Calculated properties

| crystal | space group | case | method | mean distance from Te to its 4 nearest neighbours [Å] | mean distance from S to its 4 nearest neighbours [Å] |
|---|---|---|---|---|---|
| Zn4Se2TeS | Pm, monoclinic | periodic 2/2 multilayer | GGA-PBEsol | 2.561 | 2.374 |